r²SCAN+SOC predicts that InCdBiBr2Cl4 (C2) has a hole mass (harmonic mean over directions) of 0.801 m_e and an energy of mixing from InCdBiCl6 and InCdBiBr6 in the P312 structure of -0.492 meV/atom. r²SCAN+D3(BJ) gives InAl3Sb2As2 (R3m, No. 160) a hole mass (harmonic mean over directions) of 0.185 m_e. r²SCAN predicts that CoSnCl6 (R-3) (remark: doubtful) has a hole mass (harmonic mean over directions) of 3.989 m_e. r²SCAN gives CdInPSe (R3m, No. 160) a hole mass (harmonic mean over directions) of 0.179 m_e, a shear modulus (Hill average) of 24.30 GPa, a Young's modulus (Hill average) of 64.17 GPa, an elastic constant C11 of 97.94 GPa and an elastic constant C12 of 41.86 GPa. mBEEF predicts that BaCaSn2Te4 (P2/m) has a hole mass (harmonic mean over directions) of 0.285 m_e. mBJ gives PbMgC2O6 (R-3, No. 148) (remark: doubtful) a hole mass (harmonic mean over directions) of 3.247 m_e. r²SCAN gives CdZn3S3Te (P3m1, No. 156) a hole mass (harmonic mean over directions) of 0.318 m_e. WC predicts that ZnInGaS3Te (P1, No. 1) has a hole mass (harmonic mean over directions) of 0.341 m_e. LDA predicts that LaBiO2Se (P21/m, No. 11) (remark: doubtful) has a hole mass (harmonic mean over directions) of 0.922 m_e. SOGGA predicts that InBiS3 (Pnma, No. 62) (remark: doubtful) has a hole mass (harmonic mean over directions) of 0.756 m_e. r²SCAN gives KRbBi2S4 (C2, No. 5) a hole mass (harmonic mean over directions) of 2.100 m_e. rev-vdW-DF2 predicts that Ga2In2TeS3Se2 (P1, No. 1) has a hole mass (harmonic mean over directions) of 1.223 m_e.